Q: What does DFT (PBEsol) give for the band of the Si-O stretch of OH bonded to Si (mixed with the bend of OH bonded to Si; motion of the slab's own bonds; 8 modes per cell) at the reacting site before the step O-H* + MoCl5 → O-MoCl4* + HCl on OH-terminated α-cristobalite SiO2(101) with 4.9 single Si-OH groups per nm² (cell area 1.6 nm²) (remark: such values missed their lab check in r2SCAN+rVV10)?
A: The harmonic wavenumber (intensity-weighted mean) is 910 cm-1.